{"formula": "In₂CS", "sg": "#122", "case": "+3% uniaxial strain parallel to [110]", "xc": "hybrid DFT (HSE06)", "theoretical electronic band gap [eV]": 1.4}
{"formula": "CuTmGe", "sg": "#186", "xc": "DFT (PBEsol)", "ρ [g cm⁻³]": 9.241, "average nearest-neighbor distance [Å]": 2.599, "lattice parameter a [Å]": 4.185, "cell parameter along the c axis [Å]": 7.228, "avg. NN distance at the Cu site (3 neighbors) [Å]": 2.426}